1. MgAl2O4 spinel in Fd-3m, Sc on Al's site: DD-RSH-CAM (remark: this charge state isn't settled) nearest-neighbor Sc-O distance (charge state +2) 1.96 Å, scandium displacement from the lattice site in the +2 charge state 0.25 Å, nearest-neighbor Sc-O distance (charge state +1) 1.95 Å, scandium displacement from the lattice site in the +1 charge state 0.14 Å, nearest-neighbor Sc-O distance (charge state 0) 2.05 Å, scandium displacement from the lattice site in the 0 charge state 0.00 Å